Computed values

Cd5S4Se in R3m / Stillinger-Weber (force field) (remark: without LO-TO splitting) / highest optical phonon frequency at Γ: 377 cm^-1
Ti3NbSi2 in Cmmm, No. 65 / DFT-r2SCAN / ΔHf: -0.57 eV/atom
Ta2Ti2GeSi in P4mm / HISS+SOC / calculated energy band gap: 0.00 eV
CsKPdGe2 in P-6m2, No. 187, ε_biax = +2% in the (10-10) plane / DFT-HSE06 / calculated direct gap Eg,dir: 0.899 eV / energy difference ΔE with respect to the unstrained lattice: 7.732 meV atom⁻¹ / direction-averaged in-plane stress σip (positive for tension): 1.356 GPa
RbCaH2F in P4/mmm, No. 123 / N12 / ε(0): 12.5
MoCu2 in P4/mmm, No. 123 / DFT-r2SCAN / V/N: 17.1 Å³/atom
Ta5NbC6 in P-62m, No. 189 / PET-OMAD-S (machine-learned potential) / ΔHf: -0.20 eV/atom
Pd4NiAu in P4/mmm, No. 123 / DFT-r2SCAN / lowest zone-center optical phonon frequency (negative if imaginary): 32.82 cm^-1